DFT results

Calculations on V_O + S near the interface of a-SiO2 on a-InGaZnO4 (0.7 Å from interface 2 on the amorphous InGaZnO4 side) with TASK (remark: one site in one model; one charge is only metastable; the glass itself may hold the carrier; the same calculation in HSE06 missed its lab check) yield an E(+1/0) − E_V, with E_V of amorphous InGaZnO4 of -0.11 eV.